Simulation summary

vdW-DF3-opt2 predicts that WSr2O4 (I4/mmm, no. 139) has a V/N of 14.1 A^3/atom.
DFT (PBEsol) gives Ni4Pd3Pt (I4/mmm, no. 139) (under biaxial strain of +1.5% in the (001) plane) a V/N of 12.8 A^3/atom.